Compound & System & Functional & Remark & Interatomic distance between bonded C and O atoms [Å] & Smallest bond length d(C–C) [Å] & Maximum bond distance r_max(C–C) [Å] & Height above the topmost non-hydrogen atom of the adsorbate-free surface [Å] \\
\hline
surface-hydroxylated m-HfO2(-111) (2.3 OH_t and 2.3 OH_br per nm²) & C atom (in C10H14IrO4; bonded to O and 2 C; one of 4 alike) of the adsorbed product of the step O-H* + Ir(acac)3 → O-Ir(acac)2* + Hacac, surface coverage 0.76 nm⁻² & r2SCAN+rVV10 & the product may have lower forms & 1.28 & 1.40 & 1.50 & 2.2 \\